crystal; space group; theory; remark; net magnetization [μB/atom]
CaHg5S8Zn2; P-42m, tetragonal; DFT (r2SCAN); -; 0.00
Sr5Ti4NbN10; P4/n; r2SCAN+rVV10; -; 0.00
Al2AsCu3P12Si5Zn; I-4, tetragonal; DFT (r2SCAN); -; 0.00
Na2ZrO3; C2/c; DFT (r2SCAN); -; 0.00
OPb; P4/n, tetragonal; HSE06+D3; -; 0.00
CsDySeS; P63mc; r2SCAN+rVV10; 4f moments left out; 0.00
SrZr2N3; P-3m1; DFT (r2SCAN); -; 0.00
O48SeSn16Ti7; Cmmm, orthorhombic; hybrid DFT (HSE06); -; 0.00